First-principles data

## VHfO4 (P-42_1m), -1% biaxial strain in the (001) plane
DFT (PBEsol) results
lattice constant a: 4.636 Å
lattice constant c: 6.134 Å
density: 7.390 g/cm³
mean distance to the nearest neighbour: 1.938 Å
shortest distance from Hf to its first shell of neighbours: 2.035 Å
longest distance from Hf to its first shell of neighbours: 2.108 Å

## Sn2GeC (Pm)
DFT (PBEsol) results
volume: 20.6 Å³/atom

## SrZnO2 (Pnma)
MACE-MPA-0 (machine-learned potential) results
formation energy: -2.22 eV/atom

## TaSi4C5 (R3m)
DFT-LDA results
remark: doubtful: it includes the strain energy of another functional's geometry
formation energy: -0.08 eV/atom

## Al2CuRh (Fm-3m)
optB88-vdW results
volume: 13.5 Å³/atom

## GaIn3Se4 (I-42m), +0.75% uniaxial strain along [001]
DFT (r2SCAN) results
mean transverse strain: -0.205 %

## RhNb (Pmma), -2% uniaxial strain along [010]
DFT (PBEsol) results
density of states within about 0.2 eV of the Fermi level: 0.972 states/eV per atom
mean Fermi velocity: 4.203 10⁵ m/s
uniaxial stress, positive in tension: -7.366 GPa

## PbMg (Pmma), +2% uniaxial strain along [010]
DFT (PBE) results
remark: doubtful: the cell may not be fully relaxed
density of states within about 0.2 eV of the Fermi level: 0.427 states/eV per atom
mean Fermi velocity: 11.44 10⁵ m/s
energy relative to the unstrained cell: 2.106 meV/atom
uniaxial stress, positive in tension: 0.276 GPa